First-principles data

crystal, symmetry, case, method, theoretical VBM–CBM gap [eV], experiment
TaWNb2C4, Pmm2, -, HSE06 hybrid DFT, 0.00, -
Ta2Ti3C2N3, P3m1, -, HSE06 hybrid DFT, 0.00, -
HfTaTiSi6, P2, -, r²SCAN+D3(BJ), 0.00, -
Cd2GeTe4, I-4, -, HSE06 hybrid DFT, 1.32, -
Sc2InAlN4, R3m, "+2.25% biaxial strain in the (0001) plane, other dimensions held", mBJ, 1.89, -
Mg3HfZr5N3, Cm, -, HSE06 hybrid DFT, 0.00, -
CuAu-ordered GaAlN2, -, at 7.5 GPa, PBE0, 5.19, -
Y2C3N6, C2/m, -2.4% biaxial strain in the (001) plane, HSE06 hybrid DFT, 3.50, -
Ti5Ir3, P4/mmm, -, vdW-DF-C09, 0.00, -
Pt2CuGa, P4/mmm, -, HISS, 0.00, -
LaIrIn3, I4mm, -, HSE06 hybrid DFT, 0.00, -
Y2Ir2Cu, Immm, -4.5% uniaxial strain along [010], r2SCAN meta-GGA, 0.00, -
La2AgSn, Fm-3m, -, r2SCAN meta-GGA, 0.00, -
TaW3Mo3Al, R3, on the lattice of TaNb3Mo3Al, r2SCAN meta-GGA, 0.00, -
Nb3In, Pm-3n, at 12 GPa, r2SCAN meta-GGA, 0.00, "Nb3In (Pm-3n) at ambient pressure: band gap = 0 eV (a metal, no gap)"
HfMoWC2, R3m, on the lattice of HfTiWC2, N12, 0.00, -